Simulation summary

Task: estimate the vdW-DF3-opt2 result for alpha-CaF2.
Answer: bulk modulus B0 86 GPa
Measurements on CaF2 (Fm-3m) find a bulk modulus of 84.1 GPa (single crystal, 298 K, from single-crystal elastic constants).